According to BLYP, Ba2TaO4 in I4/mmm (at 6 GPa) has a cell volume per atom of 16.1 Å³/atom.
According to MACE-MPA-0 (machine-learned potential), Ca<sub>6</sub>Si<sub>2</sub>SO in C2/m has a cell volume per atom of 24.5 Å³/atom.